Q: What does RPBE ΔSCF on r2SCAN+rVV10 geometries give for a C atom (bonded to 4 Si of the surface) of reacted CF (split into C (on Si) and F (on Si)) on (111)-oriented CoSi2 with a bare surface ending in the atomic planes Si, Co, Si (at a coverage of 0.91/nm²) (remark: not checked against measurements; other products may be lower)?
A: The core-level C 1s binding-energy shift (relative to C bonded to 4 H in gaseous CH4, after adding the adsorbate-free surface's work function) is -3.08 eV.

Q: What does PBEsol ΔSCF on r2SCAN+rVV10 geometries give for a C atom (in C3H3N2; bonded to H, C and N; one of 2 alike) of reacted imidazole (split into C3H3N2 (on Mo) and H (on Mo)) on Mo(110)-(2×1) with 0.5 ML of O in threefold hollow sites (at a coverage of 0.89/nm²) (remark: not checked against measurements; other products may be lower)?
A: The core-level C 1s binding-energy shift (relative to C bonded to H, C and N in gaseous imidazole, 1.37 and 1.37 Å from its heavy neighbours, after adding the adsorbate-free surface's work function) is -0.58 eV.